{"compound": "tetragonal Al3Ru2", "space_group": "#139", "system": "S_i, ground-state configuration, S adjacent to 2 Al and 4 Ru, for H2S reacting to give dissolved S and free H2", "method": "RPBE on rescaled r2SCAN geometries", "remark": "not checked against measurements", "solution energy (without zero-point energy) [eV]": 2.51, "solution energy (with zero-point energy from r2SCAN) [eV]": 2.46}
{"compound": "interstitially incorporated Co in amorphous HfAl2O5", "system": "q = +2 e, Fermi level in mid-gap, arithmetic mean over the global-minimum sites of the cells", "method": "DD-PBE0 on r2SCAN geometries", "remark": "not checked against measurements; a learned potential made the glass", "solution energy (against a free Co atom) [eV]": -4.18}
{"compound": "an extra Ir atom in amorphous SiOₓ with x = 1.75", "system": "charge -1, Fermi level at mid-gap, mean over cells' lowest sites", "method": "r2SCAN+rVV10 on r2SCAN geometries", "remark": "not checked against measurements; the glass is a bond-switching model", "solution energy (against bulk Ir) [eV]": 2.73, "solution energy (against a free Ir atom) [eV]": -4.85}
{"compound": "NiSi2", "space_group": "Fm-3m", "system": "V on Si's site, rich limits set by the pure elements or spontaneous vacancies, ignoring other compounds", "method": "RPBE on r2SCAN geometries", "remark": "not checked against measurements", "solution energy (Ni-rich, V from bulk V) [eV]": -0.16, "solution energy (Si-rich, V from bulk V) [eV]": 0.31}
{"compound": "Ta dissolved interstitially in a-SiCN:H with 39% H", "system": "q = +3 e, Fermi level in mid-gap, arithmetic mean over the global-minimum sites of the cells", "method": "r2SCAN+rVV10 on r2SCAN geometries", "remark": "not checked against measurements; the glass is a bond-switching model; an electronic state is unsure; the glass settled further in some cells", "solution energy (against bulk Ta) [eV]": 5.86, "solution energy (against a free Ta atom) [eV]": -2.44}
{"compound": "orthorhombic MoN", "space_group": "#62", "system": "Sn_Mo", "method": "PBEsol on r2SCAN geometries", "remark": "not checked against measurements; the perfect host can distort, which makes this less sure", "solution energy (against bulk Sn and bulk Mo) [eV]": 4.25}
{"compound": "Mo3Si", "space_group": "Pm-3n", "system": "Cd on Si's site", "method": "r2SCAN meta-GGA", "remark": "not checked against measurements", "solution energy (against bulk Cd and bulk Si) [eV]": 2.69}
{"compound": "Ta2N", "space_group": "P-31m", "system": "In on N's site, the lowest of the inequivalent sites, rich limits set by the pure elements or spontaneous vacancies, ignoring other compounds", "method": "RPBE on r2SCAN geometries", "remark": "not checked against measurements", "solution energy (Ta-rich, In from bulk In) [eV]": 7.40, "solution energy (N-rich, In from bulk In) [eV]": 9.75}
{"compound": "cubic CoSi2", "space_group": "#225", "system": "vanadium at the Si position", "method": "PBEsol on r2SCAN geometries", "remark": "not checked against measurements", "solution energy (against bulk V and bulk Si) [eV]": 0.32}
{"compound": "cubic AlNi", "space_group": "#221", "system": "Bi_Ni, chemical potentials bounded by the elemental phases or spontaneous vacancy formation, competing compounds not considered", "method": "PBEsol on r2SCAN geometries", "remark": "not checked against measurements; may not be converged with the cell's size", "solution energy (Ni-rich, Bi from bulk Bi) [eV]": 5.22, "solution energy (Al-rich, Bi from bulk Bi) [eV]": 4.10}
{"compound": "cubic RuSi", "space_group": "#221", "system": "Pd_i", "method": "r2SCAN meta-GGA", "remark": "not checked against measurements; it pushes an atom of Si off its site", "solution energy (against bulk Pd) [eV]": 7.53}
{"compound": "amorphous GeS2", "system": "one CO2 molecule, at one cell's lowest site, centred 3.14 Å from the nearest atom of the undisturbed glass, closest contact O to S 3.13 Å", "method": "rev-vdW-DF2 on r2SCAN+rVV10 geometries", "remark": "not checked against measurements; a learned potential made the glass", "solution energy (from the free gas, negative if bound) [eV]": -0.39}